Simulation summary

Task: estimate the r²SCAN result for CaNi2In2 in C2/m, monoclinic.
Answer: mean Bader basin volume V_Bader of Ca 14.7 Å3, mean Bader basin volume V_Bader of Ni 17.7 Å3 and mean Bader basin volume V_Bader of In 25.1 Å3

Q: What does r²SCAN give for TiCu6Zn6 in Immm?
A: The mean Bader basin volume V_Bader of Ti is 12.3 Å3, the mean Bader basin volume V_Bader of Cu is 12.8 Å3 and the mean Bader basin volume V_Bader of Zn is 13.9 Å3.